Computed values

Formula  System  Method  Remark  Cu 2p3/2 binding energy (referenced to the Fermi level, calibrated to one measured line) [eV]  ΔE$_{B}$(Cu 2p3/2) relative to the substrate line [eV]
bare Cu(111) surface  surface Cu atom (bonded to 9 Cu, and to I and Zr of the adsorbate; 0.1 Å above the adsorbate-free surface's top heavy atom; one of 2 alike) beside intact adsorbed ZrI4, adsorption density 1.14 nm⁻²  PBEsol ΔSCF on r2SCAN+rVV10 geometries  its lab check passed, but had no case like this  932.75  -0.06